Task: estimate the r2SCAN+rVV10 with HSE06 band edges result for interstitial Mn in rhombohedral Bi2Te3 in R-3m (with the pure elements as reservoirs) (remark: a lower state may be missing; not checked against measurements).
Answer: E_form (EF at midgap) -0.37 eV and thermodynamically stable charge state at EF = E_VBM + Eg/2 2 e